DFT results

| compound | case | method | remark | result |
|---|---|---|---|---|
| indium gallium oxide (amorphous, 2 In per 1 Ga) | Ga atom (bonded to 4 O; to 5 O without the defect; 3.04 Å from the defect) at interstitial H (charge +1; as a hydroxyl; nearest metals In at 2.3 Å, In at 2.6 Å, In at 2.7 Å, In at 2.7 Å and Ga at 3.0 Å) | r²SCAN | not checked against measurements; a learned potential made the glass; without the cell's charged background, about 0.2 eV higher per unit of positive charge; with the core hole its sign may differ | initial-state Ga 1s binding-energy shift (relative to its element's mean in the defect-free film) 0.19 eV; initial-state Ga 1s binding-energy shift (relative to the same atom without the defect) 0.01 eV |
| amorphous Ga-Zn oxide (Ga:Zn = 1:5) | O atom (bonded to 1 Ga and 3 Zn; 2.54 Å from the defect) at an O vacancy (charge +2; the missing O was bonded to 1 Ga and 2 Zn; nearest metals Ga at 1.8 Å, Zn at 2.1 Å, Zn at 2.5 Å, Zn at 3.2 Å and Zn at 3.6 Å) | r²SCAN | not checked against measurements; a learned potential made the glass; without the cell's charged background, about 0.2 eV higher per unit of positive charge; with the core hole its sign may differ | initial-state O 1s binding-energy shift (relative to its element's mean in the defect-free film) 0.41 eV; initial-state O 1s binding-energy shift (relative to the same atom without the defect) 0.18 eV |
| a single Cr adatom at a close-packed step of Rh(100) | - | transition-state theory on r2SCAN+rVV10 with PBEsol's prefactor | this method missed its lab check on barriers; the program warned about an electronic state; functionals disagree on its spin; the slab's magnetism may be an artefact | rate per path of hopping on the terrace (25 °C) 26 s⁻¹; rate per path of hopping on the terrace (100 °C) 4800 s⁻¹; rate per path of hopping on the terrace (250 °C) 1.8e+06 s⁻¹; rate per path of hopping on the terrace (400 °C) 5e+07 s⁻¹ |
| a-InGaZnO (In:Ga:Zn = 1:4:1) | Ga atom (bonded to 5 O at 1.86 to 2.04 Å) (the lower in coupling of 2 such), defect-free quenched configuration #4 | HSE06 on r2SCAN geometries | such values missed their lab check; a learned potential made the glass | quadrupole coupling C_Q of ⁷¹Ga -21.0 MHz |
| N-on-O substitutional defect near the amorphous SiO₂/amorphous InGaZnO₄ heterointerface | 0.8 Å into the amorphous InGaZnO4 from interface 1, at a site bonded to 1 Ga + 1 In + 1 Si, Fermi level at the VBM of amorphous InGaZnO4, against N2 molecules and O2 molecules | HISS | one site in one model; not checked against measurements | formation energy (charge 0) 4.70 eV; formation energy (charge -1) 7.49 eV |
| O vacancy near the interface of amorphous SiO2 on rutile SnO2(101) | 1.9 Å into the rutile SnO2 from interface 1, total charge +1, reaction: H in the O vacancy → the vacancy + H on a nearby anion | HISS | one path at one site in one model; not checked against measurements | reaction energy (final less initial state) -0.11 eV |
| one adsorbed Mg atom on the bare (101̄0) surface of GaN | non-reacted adsorption configuration | rev-vdW-DF2 | the same calculation in r2SCAN+rVV10 missed its lab check; the intact adatom is only metastable | binding energy against the free atom (positive if bound) 1.62 eV |
| amorphous In-Ga-Zn oxide (In:Ga:Zn = 5:1:6) | Zn atom (bonded to 4 O; 2.51 Å from the defect) at interstitial H (charge +1; as a hydroxyl; nearest metals Zn at 2.5 Å, Zn at 2.5 Å, Zn at 2.5 Å, Zn at 2.6 Å and Zn at 2.8 Å) | LAK on r2SCAN geometries | such values missed their lab check; a learned potential made the glass; includes a lasting rearrangement of the glass | quadrupole coupling C_Q of ⁶⁷Zn 18.8 MHz |
| 0.25 ML O(fcc)/Ir(111)-(2×2) | C atom (bonded to 3 H and Si; C-Si 1.86 Å; one of 5 alike) of intact adsorbed SiMe3(NHSiMe3), θ = 0.98 nm⁻² | r2SCAN ΔSCF on r2SCAN+rVV10 geometries | not checked against measurements | core-level C 1s binding-energy shift (relative to C bonded to 3 H and Si in gaseous SiMe3(NHSiMe3), after adding the adsorbate-free surface's work function) -0.39 eV |
| bare (100) facet of MgO | reaction MgCl2* + PEt3(g) → MgCl2(PEt3)* at a top Mg atom (originally bonded to 5 O), simulation cell with a 1.41 nm² cross-section parallel to the surface | rev-vdW-DF2//r2SCAN+rVV10 | not checked against measurements; a state may be metastable | reaction energy of the ligand's uptake -0.83 eV |
| INT3 of H₂F₃⁻ attack on the Si-N bond of the Si₃N₄ cluster model Si(NH₂)F₂-N(SiH₃)₂ in aqueous solution | 3 further explicit waters, etchant at 1 mol/L, associative path; at this point: adduct | B3LYP-D4/C-PCM | - | Si-N distance (bond to the leaving group) 1.818 Å |
| a-InGaZnO (In:Ga:Zn = 3:1:1) | Zn atom (neighbours O at 1.94, 2.01 and 2.05 Å; H at 1.64 Å; nearest metal In at 3.10 Å; 1.64 Å from the defect) at an O vacancy with one H 4.0 Å away (charge -1; as H on metal; the missing O was bonded to 2 In and 2 Zn; the metals nearest to the vacant site are Ga at 1.6 Å, In at 1.6 Å, Zn at 2.1 Å, Ga at 3.2 Å and Zn at 3.4 Å) | HSE06 on r2SCAN geometries | such values missed their lab check; a learned potential made the glass; it may ionize in a larger cell; metals trap two of the electrons, and in HSE06 such forms are almost never as stable as charge +1; the sign means little, as η is near 1 | quadrupole coupling C_Q of ⁶⁷Zn 19.1 MHz; field-gradient asymmetry η 0.98 |